First-principles data

Q: What does r2SCAN give for Zr3Rh2Cu (Cmmm)?
A: The product of resistivity and electron mean free path along the least favourable axis is 14.7 ×10⁻¹⁶ Ω m².

Task: estimate the r2SCAN result for SrLaAg2 (Amm2).
Answer: product of resistivity and electron mean free path along the least favourable axis 29.5 ×10⁻¹⁶ Ω m²

Task: estimate the r2SCAN result for Zn<sub>3</sub>TiHf<sub>4</sub> (P4/mmm, no. 123).
Answer: product of resistivity and electron mean free path along the least favourable axis 52.1 ×10⁻¹⁶ Ω m²

Task: estimate the r2SCAN result for GaPd<sub>6</sub>Hf (P4/mmm, no. 123).
Answer: product of resistivity and electron mean free path along the least favourable axis 22.9 ×10⁻¹⁶ Ω m²

Q: What does r2SCAN give for SnCuTi (I4/mmm, no. 139)?
A: The product of resistivity and electron mean free path along the least favourable axis is 30.4 ×10⁻¹⁶ Ω m².

Q: What does r2SCAN give for NbTi<sub>2</sub>P (Pnma, no. 62)?
A: The product of resistivity and electron mean free path along the least favourable axis is 23.1 ×10⁻¹⁶ Ω m².

Q: What does r2SCAN give for AlAu<sub>8</sub>Ti<sub>2</sub> (Immm, no. 71)?
A: The product of resistivity and electron mean free path along the least favourable axis is 40.0 ×10⁻¹⁶ Ω m².

Task: estimate the r2SCAN result for manganese aluminum (I4<sub>1</sub>/amd, no. 141).
Answer: product of resistivity and electron mean free path along the least favourable axis 19.3 ×10⁻¹⁶ Ω m² and transport spin polarization 54 %

Q: What does r2SCAN+rVV10 give for BiSn<sub>2</sub>La<sub>6</sub>Se<sub>3</sub> (C2/m, no. 12)?
A: The product of resistivity and electron mean free path along the least favourable axis is 54.9 ×10⁻¹⁶ Ω m².

Task: estimate the r2SCAN result for AlGaAg (P3m1, no. 156).
Answer: product of resistivity and electron mean free path along the least favourable axis 17.4 ×10⁻¹⁶ Ω m²

Q: What does r2SCAN give for Y<sub>4</sub>La (I4/m, no. 87)?
A: The product of resistivity and electron mean free path along the least favourable axis is 31.6 ×10⁻¹⁶ Ω m².

Q: What does r2SCAN give for CaRh4Si3 (P4/mmm)?
A: The product of resistivity and electron mean free path along the least favourable axis is 14.8 ×10⁻¹⁶ Ω m².

Task: estimate the r2SCAN result for ZnIrBa<sub>2</sub> (Amm2, no. 38).
Answer: product of resistivity and electron mean free path along the least favourable axis 53.5 ×10⁻¹⁶ Ω m²

Task: estimate the r2SCAN result for Eu<sub>2</sub>CaSbO<sub>6</sub> (P2<sub>1</sub>/c, no. 14).
Answer: product of resistivity and electron mean free path along the least favourable axis 625 ×10⁻¹⁶ Ω m²

Q: What does r2SCAN give for Ga<sub>3</sub>PtBa<sub>2</sub> (Pmm2, no. 25)?
A: The product of resistivity and electron mean free path along the least favourable axis is 188 ×10⁻¹⁶ Ω m².

Task: estimate the r2SCAN result for Al<sub>4</sub>PdSr<sub>2</sub>Si<sub>3</sub> (P-4m2, no. 115).
Answer: product of resistivity and electron mean free path along the least favourable axis 190 ×10⁻¹⁶ Ω m²